DFT results

monoclinic ZrO₂(1̄11) hydroxylated to 4.5 bridged OH groups/nm², Zr atom (in C5H6OZr; bonded to O and 5 C, and to 3 O of the surface) of the adsorbed product of the step (O)2Zr(C5H5)(NMe2)* + H2O → (O)2Zr(C5H5)(OH)* + HNMe2 (earlier: ZrCp(NMe2)3 binds at O-H and loses NMe2 as HNMe2, then the grafted group loses NMe2 as HNMe2 to another O-H), adsorbate coverage of 0.75 per nm²
functional: r2SCAN ΔSCF on r2SCAN+rVV10 geometries
remark: not checked against measurements; the product may have lower forms; less sure for a transition metal in a compound
core-level Zr 3d5/2 binding-energy shift (relative to Zr bonded to 3 N and 5 C in gaseous ZrCp(NMe2)3): 0.39 eV
initial-state part of the Zr 3d5/2 shift (relative to Zr bonded to 3 N and 5 C in gaseous ZrCp(NMe2)3): 1.11 eV
final-state (screening) part of the Zr 3d5/2 shift (relative to Zr bonded to 3 N and 5 C in gaseous ZrCp(NMe2)3): -0.72 eV

amorphous SiO₂ bearing 4.1 OH groups per square nanometer, Zr atom (in C4H12N2Zr; bonded to 2 N, and to 2 O of the surface) of the adsorbed product of the step O-H* + O-Zr(NMe2)3* → (O)2Zr(NMe2)2* + HNMe2 (earlier: Zr(NMe2)4 binds at O-H and loses NMe2 as HNMe2), adsorbate coverage of 0.69 per nm²
functional: HSE06 ΔSCF on r2SCAN+rVV10 geometries
remark: not checked against measurements; one small patch, and a learned potential made the glass; the surface is metastable, as it has a lower form; the product may have lower forms; less sure for a transition metal in a compound
core-level Zr 3d5/2 binding-energy shift (relative to Zr bonded to 4 N in gaseous Zr(NMe2)4): 1.56 eV